Computed values

compound & symmetry & theory & bulk modulus [GPa] \\
\hline
YVSe2S2 & P-1 & r²SCAN+rVV10 & 21 \\
Cr$_2$AsO$_6$ & P4$_2$/mnm, No. 136 & r²SCAN+U & 244 \\
CaIrSi2 & Cmcm & r²SCAN & 116 \\
C$_4$H$_8$N$_2$O$_2$S & P$\bar{1}$, No. 2 & r²SCAN+rVV10 & 14 \\
Ba$_3$Ga$_2$Al$_4$ & C2/m, No. 12 & r²SCAN & 38 \\
La2In3 & P4/mbm & r²SCAN & 53 \\
TaNi$_6$Zn & P4/mmm, No. 123 & r²SCAN & 218 \\
Ca$_2$IrGe$_2$ & C2/m, No. 12 & r²SCAN & 72 \\